Simulation summary

Calculations on the CsCl-type NiAl Σ5(210)[001] STGB decorated with N interstitials (areal solute density 1.36 atoms/nm²) with r2SCAN yield a shortest N-Al distance of 1.87 Å, a shortest N-Ni distance of 2.03 Å, a Bader charge of the N solute of -2.43 e and an expansion normal to the boundary, relative to the clean one of 0.06 Å.

Calculations on interstitial nitrogen (N_i) diffusion in TiAl [P4/mmm] (at the top of the highest barrier on the 3D diffusion pathway, 2 Al and 2 Ti neighboring N) with r2SCAN (remark: run without spin, though r2SCAN would give the crystal moments) yield a shortest N-Al distance of 1.82 Å, a shortest N-Ti distance of 1.88 Å, a distance of N from the nearest ideal Al site of 1.56 Å and a length of N's hop of 2.47 Å.

With r2SCAN, we obtain for N at a vacancy trap on the Al sublattice of AuAl2 [Fm-3m] (4-fold Al-coordinated N, one Au atom transferred from the Au to the Al sublattice) a shortest N-Al distance of 1.89 Å and a distance of N from the nearest ideal Au site (a vacated one) of 1.09 Å.